Calculated properties

A Ga atom (in C2H6GaO; bonded to C and O, and to 2 O of the surface) of the adsorbed product of the step O-GaEt2* + H2O → O-GaEt(OH)* + C2H6 (earlier: GaEt3 binds at O-H and loses Et as C2H6) on a-InGaZnO₄ functionalized with OH at 6.9 groups/nm² (coverage 0.86 per nm²) was studied in HSE06 ΔSCF on r²SCAN+rVV10 geometries (remark: its lab check passed, but had no case like this; one small patch, and a learned potential made the glass; the surface is metastable, as it has a lower form; the product may have lower forms), where its Ga 2p3/2 chemical shift referenced to the substrate's own Ga 2p3/2 line equals 0.59 eV.